Simulation summary

As measured, HfC (Fm-3m) has a Poisson's ratio of 0.166 (NaCl type, 298 K, sample density 11.94 g/cm3, not fully dense) and a Debye temperature of 549 K (calorimetric, per gram-atom of alloy, low-temperature heat capacity). Within optB88-vdW, rock-salt HfC (Fm-3m) is found to have a Poisson's ratio from the Hill-averaged bulk and shear moduli of 0.194, an aggregate compressional wave velocity VP of 6.256 km/s, a speed of sound (shear waves, polycrystal) of 3.855 km/s and a Debye temperature from elastic constants of 544.9 K.